Compound; Space group; Case; Theory; Remark; Result
hexagonal AlN2Zr3; P63/mmc, no. 194; point defect C_{N}, 1 in 12; DFT (LDA); -; D(E) averaged from about 0.4 eV below to about 0.4 eV above EF 0.461 states/eV per atom
tetragonal Ag2MgSn; P4/mmm, no. 123; -; r2SCAN+SOC; -; D(E) averaged from about 0.4 eV below to about 0.4 eV above EF 0.278 states/eV per atom
monoclinic C4OZr5; C2/m, no. 12; point defect Si_{C} (site 1 of 2), 1 in 12; DFT (r2SCAN); -; D(E) averaged from about 0.4 eV below to about 0.4 eV above EF 0.282 states/eV per atom
perovskite F3FeK; -; point defect O_{F}, 8.33% O; DFT (PBEsol); -; "D(E) averaged from about 0.4 eV below to about 0.4 eV above EF 0.541 states/eV per atom; spin polarization near the Fermi level -96.64 %; M_tot per cell 17 μ_B"
orthorhombic Ag3Al4Sr2Zn; C222, no. 21; point defect Au_{Ag} (4-fold site), 1 in 9; r2SCAN+SOC; -; D(E) averaged from about 0.4 eV below to about 0.4 eV above EF 0.429 states/eV per atom
monoclinic ordered Sn0.4375Ge0.125Si0.4375; P2, no. 3; neutral point defect V_{Sn} (site 1 of 5), 32-atom cell; HISS; doubtful: a label or description may not fit the structure that was computed; D(E) averaged from about 0.4 eV below to about 0.4 eV above EF 0.126 states/eV per atom
hexagonal CHfTeZr; P63mc, no. 186; point defect I_{Te}, 1 in 8; DFT (r2SCAN); -; D(E) averaged from about 0.4 eV below to about 0.4 eV above EF 0.283 states/eV per atom
tetragonal FeRh4; I4/mmm, no. 139; neutral point defect V_{Rh} (next to 12 Rh), 25-atom cell; DFT (r2SCAN); not the ground state; "D(E) averaged from about 0.4 eV below to about 0.4 eV above EF 1.234 states/eV per atom; spin polarization near the Fermi level -4.97 %; maximum local spin moment 3.304 μ_B"
L12 FePd3; Pm-3m, no. 221; point defect Ni_{Fe}, 12.5% Ni; DFT (r2SCAN); -; "D(E) averaged from about 0.4 eV below to about 0.4 eV above EF 0.774 states/eV per atom; spin polarization near the Fermi level -45.25 %; M_tot per cell 31.99 μ_B; maximum local spin moment 3.567 μ_B"
hexagonal Al3IrRu2Sc3; P-62m, no. 189; neutral point defect V_{Sc}, 27-atom cell; hybrid DFT (HSE06); -; D(E) averaged from about 0.4 eV below to about 0.4 eV above EF 0.463 states/eV per atom
cubic BaGaPt; P213, no. 198; neutral point defect Ba_{i}, 24-atom cell; BEEF-vdW; -; D(E) averaged from about 0.4 eV below to about 0.4 eV above EF 0.520 states/eV per atom
cubic CdN27Sc26; Fm-3m, no. 225; -; DFT (PBEsol); -; D(E) averaged from about 0.4 eV below to about 0.4 eV above EF 0.133 states/eV per atom
Mg5Y3; Cmmm; Ca substituting for Mg (site 3 of 3), 1 in 20; hybrid DFT (HSE06); -; D(E) averaged from about 0.4 eV below to about 0.4 eV above EF 0.652 states/eV per atom
monoclinic Cd5Hg2MgTe8; Pm, no. 6; -; DFT (r2SCAN); -; D(E) averaged from about 0.4 eV below to about 0.4 eV above EF 0.321 states/eV per atom
tetragonal Mg2Pt3Ta; P4/mmm, no. 123; -; DFT (PBEsol); -; D(E) averaged from about 0.4 eV below to about 0.4 eV above EF 0.422 states/eV per atom
hexagonal Si3Y5; P63/mcm, no. 193; -; HISS; -; D(E) averaged from about 0.4 eV below to about 0.4 eV above EF 0.410 states/eV per atom
Zn3Ga2Ge3N8; Cmm2; -; v2-sregTM; -; D(E) averaged from about 0.4 eV below to about 0.4 eV above EF 0.038 states/eV per atom
rhombohedral CrF6Hg; R-3, no. 148; -; DFT (PBEsol); -; "D(E) averaged from about 0.4 eV below to about 0.4 eV above EF 0.486 states/eV per atom; spin polarization near the Fermi level 100 %; maximum local spin moment 1.689 μ_B"
Cr23C6; Fm-3m; -; mBEEF; -; D(E) averaged from about 0.4 eV below to about 0.4 eV above EF 0.754 states/eV per atom
orthorhombic Mo6NbTi; Amm2, no. 38; neutral point defect Ti_{Mo} (site 4 of 4), 32-atom cell; DFT (r2SCAN); -; D(E) averaged from about 0.4 eV below to about 0.4 eV above EF 0.678 states/eV per atom
PdAsS; P213; Br substituting for S, 1 in 8; hybrid DFT (HSE06); -; D(E) averaged from about 0.4 eV below to about 0.4 eV above EF 0.295 states/eV per atom
rhombohedral AgAu3Sn3; R-3, no. 148; -; HSEsol; -; D(E) averaged from about 0.4 eV below to about 0.4 eV above EF 0.294 states/eV per atom
monoclinic AsPSbY3; C2/m, no. 12; -; DFT (r2SCAN); -; "D(E) averaged from about 0.4 eV below to about 0.4 eV above EF 0.117 states/eV per atom; ΔH_mix relative to Y3PSb2 (P-3m1) and Y3PAs2 (P-3m1) 24.18 meV per atom"
β-P2W; -; point defect Cu_{W}, 1 in 12; DFT (PBEsol); -; D(E) averaged from about 0.4 eV below to about 0.4 eV above EF 0.210 states/eV per atom